Simulation summary

Task: estimate the WC result for titanium monosilicide (#65) (-3.6% uniaxial strain along [001]).
Answer: density of states within about 0.2 eV of the Fermi level 0.600 states/eV per atom and mean Fermi velocity 4.438 10⁵ m/s

When Zr3N4 (phase not stated) is measured, the density is 5.9 g/cm³.
Q: What does PBE give for spinel trizirconium tetranitride?
A: The density is 5.696 g/cm³, the mean distance to the nearest neighbour is 2.140 Å, the lattice constant a is 9.161 Å and the mean distance from the Zr site to its first shell of neighbours is 2.193 Å.

Q: What does PBEsol give for RuFe<sub>6</sub> (#12) (+1.5% uniaxial strain along [010])?
A: The lattice constant a is 16.17 Å, the lattice constant b is 4.056 Å, the lattice constant c is 2.467 Å, the density is 8.991 g/cm³, the mean distance to the nearest neighbour is 2.416 Å and the shortest distance from Ru to its first shell of neighbours is 2.467 Å.

Measurements on unstrained LiTaO3 (R3c) find a = 5.154, c = 13.781 Å (single crystal, 298 K, congruent composition). Measurements on unstrained LiTaO3 (trigonal, R3c) find a density of 7.45 g/cm³ (single crystal, 298 K).
Q: What does PBE give for ferroelectric LiTaO3 (R3c) (-1.5% uniaxial strain along [11-20])?
A: The lattice constant a is 5.182 Å, the lattice constant c is 13.97 Å, the density is 7.296 g/cm³, the mean distance to the nearest neighbour is 1.942 Å, the shortest distance from Ta to its first shell of neighbours is 1.914 Å and the longest distance from Ta to its first shell of neighbours is 2.110 Å.

Q: What does PET-OMat-S (machine-learned potential) give for Zn<sub>2</sub>GeSiN<sub>4</sub> (#7) (-1% uniaxial strain along [001])?
A: The energy relative to the unstrained cell is 0.852 meV/atom and the uniaxial stress, positive in tension is -2.451 GPa.

Task: estimate the r2SCAN result for Pb<sub>6</sub>ZnSe<sub>7</sub> (#166).
Answer: electron effective mass 0.23 electron masses

Task: estimate the PET-OMat-S (machine-learned potential) result for barium tritelluride (#113) (-1.2% uniaxial strain along [100]) (remark: without LO-TO splitting).
Answer: highest zone-center phonon 139 cm⁻¹

Q: What does HSE06 give for Ge9Si (I-4m2) (remark: doubtful: the step to a band edge, which was taken from another method's bands, may not hold here)?
A: The calculated smallest direct gap is 0.922 eV.

Q: What does PET-OMAD-S (machine-learned potential) give for LaSiGeTaO<sub>8</sub> (#119) (+1.5% biaxial strain in the (100) plane)?
A: The energy relative to the unstrained cell is 6.935 meV/atom and the mean in-plane stress, positive in tension is 5.776 GPa.

Q: What does CHGNet 0.3.0 (machine-learned potential) give for TaRuO<sub>4</sub> (#65)?
A: The volume is 11.6 Å³ per atom.

Q: What does PBEsol give for germanium(II) sulfide (#160) (-4.5% biaxial strain in the (0001) plane, other dimensions held) (remark: doubtful; without LO-TO splitting)?
A: The highest zone-center phonon is 123 cm⁻¹.

Q: What does PBEsol give for GeZrO<sub>3</sub> (#221) (on the lattice of SnZrO3)?
A: The shear modulus (Hill average) is 66.17 GPa, the Young's modulus (Hill average) is 173.1 GPa, the elastic constant C11 is 299.8 GPa, the elastic constant C12 is 75.48 GPa and the elastic constant C44 is 45.80 GPa.